## KTa4Si8N16 (P-6m2)
r2SCAN results
highest magnetic moment on any atom: 0.18 μB
magnetic polarization J: 0.00 T
E(lowest non-FM order) − E(FM): -11 meV per magnetic atom

## ordered SrTe$_{0.5}$Se$_{0.5}$ (R$\bar{3}$m, rhombohedral)
r²SCAN+rVV10 results
E$_f$: -2.2 eV atom⁻¹

## Hf$_7$N$_6$Tl$_2$ (P$\bar{3}$m1, trigonal)
r2SCAN results
V/N: 14 Å3/atom

## Ag2CuAsO4 (P1)
r²SCAN+rVV10 results
density: 6.59 g/cm3
energy relative to competing phases: 74 meV/atom
cohesive energy E$_c$: 3.91 eV atom⁻¹

## KNaO$_4$Ti (Cc, monoclinic)
HSE06 results
V/N: 14 Å3/atom

## Al$_{18}$GeMgMo$_9$Zn$_7$ (P1, triclinic), (100) surface
the study of adsorption in HSE06+D4 (starting from r²SCAN's structures) results
adsorption energy of nitrogen from HSE06 with the D4 dispersion correction: -1.82 eV

## NbRu$_2$Y (Fm$\bar{3}$m, cubic), (311) surface
r2SCAN results
surface energy: 2.1 J m⁻²

## Co$_2$FeSi$_3$ (Cmmm, orthorhombic), H in an interstitial position (H$_{\mathrm{i}}$)
r2SCAN results
binding energy E$_b$ of one inserted H atom: -1.66 eV
excess volume of the cell with one added H atom over the pristine cell: 4.4 Å³
Δμ$_{tot}$ of the cell upon incorporation of a single H atom: 0.71 μB